Calculated properties

Within r²SCAN on HSE06 geometries, a Sn substitutional on Ga adjacent to an interstitial H atom in GaAs (q = +1, S = 1/2, approximately C_3v symmetry) (remark: this charge is never the stable one) is found to have a net spin on all the As atoms of 0.41 electrons, a net spin on all the Ga atoms of 0.14 electrons, a net spin on all the H atoms of 0.14 electrons and a net spin on all the Sn atoms of 0.31 electrons.
Within HSE06 hybrid DFT, an As substitutional on Si adjacent to a Ti substitutional on Si in 4H-SiC (4H, charge state 0, S = 1/2, hexagonal and quasi-cubic Si sites, approximately Cs symmetry) is found to have a net spin on all the As atoms of 0.02 electrons, a net spin on all the C atoms of 0.09 electrons, a net spin on all the Si atoms of 0.09 electrons and a net spin on all the Ti atoms of 0.80 electrons.
Within DD-PBE0 on HSE06 geometries, a substitutional As dopant adjacent to a monovacancy in Ge (measured cell parameters, net charge -2, electron spin 1/2, defect symmetry close to Cs) (remark: probably depends on the cell's size; sensitive to the k-mesh) is found to have a net spin on all the As atoms of 0.01 electrons and a net spin on all the Ge atoms of 0.99 electrons.
An As substitutional on N adjacent to a F substitutional on N in GaN (defect charge +1, electron spin 1/2, point symmetry ~C1) was studied in DD-PBE0 on HSE06 geometries (remark: this charge is never the stable one), where its net spin on all the As atoms equals 0.03 electrons, its net spin on all the F atoms equals 0.10 electrons, its net spin on all the Ga atoms equals 0.54 electrons and its net spin on all the N atoms equals 0.34 electrons.